Calculations on CePt2RhB in P4/mmm with SevenNet-0 (machine-learned potential) yield a ΔH_mix relative to CeRh3B (Pm-3m) and CePt3B (Pm-3m) of -40.69 meV/atom.